With r2SCAN, we obtain for Ba₂TaVS₆ (#12) a theoretical density of 5.02 g/cc.
With r²SCAN+U, we obtain for SrBiFeO₄ (#11) a theoretical density of 5.84 g/cc.
Calculations on YGaTe3 (Ama2) with r²SCAN+rVV10 (remark: elastically unstable) yield a theoretical density of 5.04 g/cc.
Calculations on BaSrHfS4 (I4mm) with r²SCAN+rVV10 yield a theoretical density of 4.78 g/cc.
With r2SCAN, we obtain for Sr₂Ag₂RuO₆ (#12) a theoretical density of 4.95 g/cc.
With r2SCAN, we obtain for Ba₂ZnIn₄Ga₃ (#115) a theoretical density of 6.43 g/cc.
Calculations on Ba₂Rh₃PtSb₄ (#115) with r2SCAN yield a theoretical density of 8.95 g/cc.
Calculations on TlCu₆S₄ (#139) with r2SCAN yield a theoretical density of 6.46 g/cc.
With r2SCAN, we obtain for U2Co3Si5 (Ibam) a theoretical density of 8.91 g/cc. As measured, U2Co3Si5 (Ibam) has a density of 8.79 g/cm³ (X-ray density, X-ray diffraction).
Calculations on Sr₂AgIn₄Ga₃ (#115) with r2SCAN yield a theoretical density of 6.36 g/cc.
Calculations on SrAgAuSn2 (I-4m2) with r2SCAN yield a theoretical density of 8.20 g/cc.
With r2SCAN, we obtain for Sr2Ca6La (P-6m2) a theoretical density of 2.24 g/cc.
With r2SCAN, we obtain for ScCu₃ (#223) (remark: elastically unstable) a theoretical density of 7.07 g/cc.
Calculations on Ag4Au5Bi (P4/mmm) with r2SCAN (remark: elastically unstable) yield a theoretical density of 14.4 g/cc.
Calculations on Sr2PdPt4Al3 (P-4m2) with r2SCAN yield a theoretical density of 9.72 g/cc.
With r2SCAN, we obtain for La₂PdCu₃Sn₄ (#115) a theoretical density of 7.99 g/cc.
With r2SCAN, we obtain for Zn₅Ga₂ (#139) a theoretical density of 7.27 g/cc.
Calculations on Ba2Mg4Zn3Ga (P-4m2) with r2SCAN yield a theoretical density of 4.02 g/cc.
With r2SCAN, we obtain for Dy₂CuGe₆ (#38) a theoretical density of 7.89 g/cc.
With r²SCAN+U+rVV10, we obtain for NiPNO₅ (#31) (remark: elastically unstable) a theoretical density of 2.76 g/cc.
Calculations on BaIn₂TiF₈ (#10) with r²SCAN+U yield a theoretical density of 4.27 g/cc.
Calculations on BiGaS₃ (#40) with r²SCAN+rVV10 (remark: elastically unstable) yield a theoretical density of 4.87 g/cc.
Calculations on LaPtCuIn₂ (#129) with r2SCAN yield a theoretical density of 9.36 g/cc.
Calculations on Sr₃W₂N₆ (#139) with r2SCAN yield a theoretical density of 7.27 g/cc.